crystal; system; theory; remark; result
amorphous indium-zinc oxide (1:5 In:Zn); In atom (bonded to 5 O at 2.13 to 2.23 Å), sample 4, generated by quenching, no defect introduced; r2SCAN with semicore states; "such values missed their lab check, which had only other elements; a learned potential made the glass; the sign means little, as η is near 1"; ¹¹⁵In nuclear quadrupole coupling constant (C_Q) 151 MHz
amorphous In-Zn oxide (In:Zn = 1:2); "In atom (bonded to 5 O; 3.76 Å from the defect) at interstitial H (charge -1; as a hydroxyl; nearest metals Zn at 2.5 Å, In at 2.8 Å, Zn at 2.9 Å, Zn at 3.1 Å and In at 3.1 Å)"; r²SCAN; "such values missed their lab check, which had only other elements; a learned potential made the glass; it may ionize in a larger cell; metals trap two of the electrons, and in HSE06 such forms are almost never as stable as charge +1"; "¹¹⁵In nuclear quadrupole coupling constant (C_Q) -161 MHz; asymmetry parameter of the nuclear quadrupole interaction 0.78"
amorphous indium-gallium oxide (1:1 In:Ga); "In atom (bonded to 6 O; 3.44 Å from the defect) at an O vacancy with one H 3.0 Å away (charge +1; as H on metal; the missing O was bonded to 2 In and 2 Ga; the metals nearest to the vacant site are In at 2.2 Å, Ga at 2.4 Å, Ga at 2.4 Å, In at 2.8 Å and Ga at 3.4 Å)"; LAK on r2SCAN geometries; "such values missed their lab check, which had only other elements; a learned potential made the glass"; ¹¹⁵In nuclear quadrupole coupling constant (C_Q) 178 MHz
amorphous mixed oxide of indium, gallium and zinc in the atomic proportions 2:3:1; "In atom (bonded to 5 O and 1 H; to 6 O without the defect; 2.33 Å from the defect) at an O vacancy holding one H (charge +1; as H on metal; the missing O was bonded to 1 In, 2 Ga and 1 Zn; nearest metals Ga at 2.0 Å, Zn at 2.1 Å, In at 2.3 Å, Ga at 2.4 Å and Ga at 3.4 Å)"; HSE06 on r2SCAN geometries; "such values missed their lab check, which had only other elements; a learned potential made the glass; includes a lasting rearrangement of the glass"; ¹¹⁵In nuclear quadrupole coupling constant (C_Q) 354 MHz
amorphous mixed oxide of indium, gallium and zinc in the atomic proportions 10:1:1; "In atom (with a share of the trapped electrons; neighbours O at 2.25, 2.26, 2.26 and 2.36 Å; nearest metal Zn at 3.04 Å; 1.9 Å from the defect) at an O vacancy with one H 2.6 Å away (charge -1; as H on metal; the missing O was bonded to 3 In; the metals nearest to the vacant site are In at 1.9 Å, In at 2.2 Å, In at 2.3 Å, In at 2.9 Å and Zn at 3.2 Å)"; LAK on r2SCAN geometries; "such values missed their lab check, which had only other elements; a learned potential made the glass; it may ionize in a larger cell; metals trap two of the electrons, and in HSE06 such forms are almost never as stable as charge +1"; "¹¹⁵In nuclear quadrupole coupling constant (C_Q) -212 MHz; asymmetry parameter of the nuclear quadrupole interaction 0.76"
amorphous mixed oxide of indium, gallium and zinc in the atomic proportions 2:1:1; In atom (bonded to 6 O at 2.15 to 2.35 Å), sample 8, generated by quenching, no defect introduced; r2SCAN with semicore states; "such values missed their lab check, which had only other elements; a learned potential made the glass"; ¹¹⁵In nuclear quadrupole coupling constant (C_Q) -156 MHz
amorphous In-Ga-Zn oxide (In:Ga:Zn = 3:1:2); "In atom (neighbours O at 2.10, 2.20, 2.23, 2.24 and 2.25 Å; H at 1.96 Å; nearest metal Zn at 3.08 Å; 1.96 Å from the defect) at an O vacancy with one H 4.4 Å away (charge -1; as H on metal; the missing O was bonded to 3 In; the metals nearest to the vacant site are In at 1.5 Å, In at 2.2 Å, Ga at 2.5 Å, In at 2.7 Å and In at 3.5 Å)"; HSE06 on r2SCAN geometries; "such values missed their lab check, which had only other elements; a learned potential made the glass; it may ionize in a larger cell; metals trap two of the electrons, and in HSE06 such forms are almost never as stable as charge +1; includes a lasting rearrangement of the glass"; "¹¹⁵In nuclear quadrupole coupling constant (C_Q) -167 MHz; asymmetry parameter of the nuclear quadrupole interaction 0.37"
amorphous indium-gallium oxide (3:1 In:Ga); "In atom (bonded to 4 O and 1 H; to 5 O without the defect; 1.97 Å from the defect) at an O vacancy holding one H (charge +1; as H on metal; the missing O was bonded to 3 In and 1 Ga; nearest metals In at 2.1 Å, In at 2.1 Å, Ga at 2.4 Å, In at 2.6 Å and In at 3.6 Å)"; r²SCAN; "such values missed their lab check, which had only other elements; a learned potential made the glass"; "¹¹⁵In nuclear quadrupole coupling constant (C_Q) -201 MHz; asymmetry parameter of the nuclear quadrupole interaction 0.77"
amorphous indium-zinc oxide (1:1 In:Zn); In atom (bonded to 6 O at 2.07 to 2.33 Å), sample 5, generated by quenching, no defect introduced; LAK on r2SCAN geometries; "such values missed their lab check, which had only other elements; a learned potential made the glass"; ¹¹⁵In nuclear quadrupole coupling constant (C_Q) -212 MHz
amorphous mixed oxide of indium, gallium and zinc in the atomic proportions 3:1:1; In atom (bonded to 6 O at 2.08 to 2.32 Å) (the 3rd highest in coupling of 3 such), sample 5, generated by quenching, no defect introduced; r2SCAN with semicore states; "such values missed their lab check, which had only other elements; a learned potential made the glass"; ¹¹⁵In nuclear quadrupole coupling constant (C_Q) -283 MHz
amorphous In-Zn oxide (In:Zn = 2:1); "In atom (bonded to 6 O; to 5 O without the defect; 3.46 Å from the defect) at an O vacancy (charge 0; the missing O was bonded to 1 In and 2 Zn; nearest metals Zn at 1.7 Å, In at 1.8 Å, Zn at 2.4 Å, In at 3.5 Å and In at 3.5 Å)"; r²SCAN; "such values missed their lab check, which had only other elements; a learned potential made the glass; includes a lasting rearrangement of the glass"; "¹¹⁵In nuclear quadrupole coupling constant (C_Q) -268 MHz; asymmetry parameter of the nuclear quadrupole interaction 0.88"
amorphous In₂O₃ (a-In₂O₃); "In atom (bonded to 6 O; 3.50 Å from the defect) at an O vacancy (charge 0; the missing O was bonded to 3 In; nearest metals In at 1.8 Å, In at 2.0 Å, In at 2.6 Å, In at 3.5 Å and In at 3.8 Å)"; HSE06 on r2SCAN geometries; "such values missed their lab check, which had only other elements; a learned potential made the glass; the structure isn't a minimum in HSE06"; ¹¹⁵In nuclear quadrupole coupling constant (C_Q) -200 MHz
amorphous In-Ga-Zn oxide (In:Ga:Zn = 2:1:3); "In atom (bonded to 5 O; 2.92 Å from the defect) at interstitial H (charge -1; as a hydroxyl; nearest metals Zn at 2.5 Å, Ga at 2.7 Å, Zn at 2.7 Å, In at 2.9 Å and In at 2.9 Å)"; HSE06 on r2SCAN geometries; "such values missed their lab check, which had only other elements; a learned potential made the glass; it may ionize in a larger cell; metals trap two of the electrons, and in HSE06 such forms are almost never as stable as charge +1; includes a lasting rearrangement of the glass"; ¹¹⁵In nuclear quadrupole coupling constant (C_Q) 327 MHz
amorphous mixed oxide of indium, gallium and zinc in the atomic proportions 3:2:1; "In atom (bonded to 6 O; 3.71 Å from the defect) at interstitial H (charge -1; as H on metal; nearest metals In at 1.8 Å, In at 1.9 Å, Ga at 2.9 Å, Ga at 3.0 Å and Ga at 3.1 Å)"; r²SCAN; "such values missed their lab check, which had only other elements; a learned potential made the glass; usually not the lowest form at this charge; includes a lasting rearrangement of the glass"; "¹¹⁵In nuclear quadrupole coupling constant (C_Q) -230 MHz; asymmetry parameter of the nuclear quadrupole interaction 0.29"
amorphous mixed oxide of indium, gallium and zinc in the atomic proportions 1:4:1; "In atom (bonded to 6 O; 3.68 Å from the defect) at an O vacancy holding one H (charge +1; as H on metal; the missing O was bonded to 2 Ga and 1 Zn; nearest metals Ga at 1.9 Å, Ga at 1.9 Å, Zn at 2.3 Å, Zn at 3.6 Å and Zn at 3.7 Å)"; HSE06 on r2SCAN geometries; "such values missed their lab check, which had only other elements; a learned potential made the glass"; ¹¹⁵In nuclear quadrupole coupling constant (C_Q) -99 MHz
amorphous mixed oxide of indium, gallium and zinc in the atomic proportions 5:1:3; "In atom (bonded to 6 O; 2.75 Å from the defect) at interstitial H (charge +1; as a hydroxyl; nearest metals In at 2.6 Å, In at 2.6 Å, In at 2.7 Å, In at 2.7 Å and In at 2.8 Å)"; r²SCAN; "such values missed their lab check, which had only other elements; a learned potential made the glass"; "¹¹⁵In nuclear quadrupole coupling constant (C_Q) -118 MHz; asymmetry parameter of the nuclear quadrupole interaction 0.86"